* orthorhombic Rb2PdCl3I (110) in Amm2, film thickness 10.3 Å: sX-LDA calculated direct gap E_g,dir 2.150 eV
* orthorhombic Pb3SeTe2 (010) in Pmmn, film thickness 9.5 Å: rSCAN calculated direct gap E_g,dir 1.119 eV
* tetragonal NaAlPo2 (101) in I4/mcm, film thickness 10.7 Å: r2SCAN meta-GGA calculated direct gap E_g,dir 1.954 eV
* orthorhombic MgCd2S2Se (100) in Imm2, film thickness 6.2 Å: HISS calculated direct gap E_g,dir 3.399 eV
* Ga3NP2 in I-4m2, (100) surface, 5.5 Å film: r2SCAN meta-GGA calculated direct gap E_g,dir 0.682 eV
* orthorhombic Zr2S3Se in Pmn21: HSE06+D3 calculated direct gap E_g,dir 1.612 eV
* tetragonal Zr2TiO6 (zirconium titanium oxide) in P42/mnm: DFT (PBEsol) calculated direct gap E_g,dir 2.655 eV
* tetragonal NaBTiO4 (100) in I-4, film thickness 12.3 Å: HISS calculated direct gap E_g,dir 3.054 eV